Simulation summary

crystal, space group, system, method, result
chromium tin phosphide (Cr3SnP), P-421m, -, MACE-MPA-0 (machine-learned potential), energy of formation 0.16 eV/atom
Al3NPAs, P3m1, uniaxial strain ε = +1.5% along [0001], MACE-MPA-0 (machine-learned potential), volume 17.8 Å³/atom